| crystal | symmetry | functional | remark | ΔH_f [eV atom⁻¹] |
|---|---|---|---|---|
| ZnCdGe2As4 | I-4 | PET-OMat-S (machine-learned potential) | - | -0.1 |
| AuCsS3 | C2/c | r2SCAN | - | -0.6 |
| CaBa2SeO6 | Fm-3m | HSE06 | - | -2.2 |
| Zr4Nb2B3C | C2 | PBEsol | - | -0.4 |
| CuNi2Mg3 | Cmmm | r2SCAN | - | -0.1 |
| Ga5P4Sb | Imm2 | HSE06 | - | -0.4 |
| YIr3B2 | P6/mmm | RPA@r2SCAN | doubtful: it includes the strain energy of another functional's geometry | -0.7 |
| AlIn7As8 | R3m | r2SCAN | - | -0.4 |
| Al3Ga2PtSc3 | P-62m | N12 | - | -0.9 |
| GaLaSi | I4_1md | r2SCAN | - | -0.8 |
| TaW3GeSi7 | P4mm | HSE06 | doubtful: it includes the strain energy of another functional's geometry | -0.3 |
| Zn4TiHf3 | Im-3m | PBEsol | - | -0.2 |
| AlKTe2 | C2/c | vdW-DF3-opt1 | doubtful: it includes the strain energy of another functional's geometry | -0.8 |
| Mo3VTi4C4 | R3m | r2SCAN+SOC | - | -0.5 |
| LaPdAs | I41md | MS-PBEl | - | -1.3 |
| Zn4HgCdSe6 | P3m1 | PET-OMat-S+D3(BJ) (machine-learned potential) | - | -0.5 |
| GeSi7C8 | P-4m2 | PET-OMAD-S+D3(BJ) (machine-learned potential) | - | -0.2 |
| V3MoC4 | Pmm2 | HSE06 | - | 0.1 |
| Au2HgSnSeTe3 | Cm | SG4 | - | 0.0 |
| ZnCsSb | F-43m | PBEsol | - | 0.1 |
| LiLa2NbO6 | R3 | r2SCAN | doubtful | -3.3 |
| InLi2RbBr6 | R-3 | PBEsol | - | -1.5 |
| NbNa2O3F | I4mm | LDA | doubtful: it includes the strain energy of another functional's geometry | -2.8 |
| Ga2Mg6Ca3Sr | R3m | MS-PBEl | - | -0.2 |
| ScSH | P-6m2 | r2SCAN | - | -1.6 |
| Zn2Li2AsP | Cm | HSE06 | - | -0.6 |
| TiBaN2 | P4/nmm | r2SCAN | - | -1.5 |
| RbO3 | P2_1 | HSE06 | doubtful: it relaxed to a cell whose proportions differ from the given one's by over 8% | -0.4 |
| ZnCuNi2 | C2/m | PET-OMat-S (machine-learned potential) | - | -0.1 |
| In3BSbPAs2 | Cm | r2SCAN | - | 0.0 |
| RhIr2Mg6 | P-3m1 | PET-OMAD-S (machine-learned potential) | - | -0.3 |
| Ba4SeSH4 | Cmmm | HSE06 | - | -1.2 |